loss of one H atom from adsorbed CH3C(C)C(CH)CH3 to the Ru(0001) surface, leaving CH3C(C)C(C)CH3* and H*
functional: RPBE//rev-vdW-DF2
remark: not checked against measurements
reaction energy (each species adsorbed separately): -0.27 eV

the reaction CH2CCH2* + O* → CH2CCH* + OH* on Mo(321)
functional: optB88-vdW//rev-vdW-DF2
remark: not checked against measurements
reaction energy (each species adsorbed separately): -0.03 eV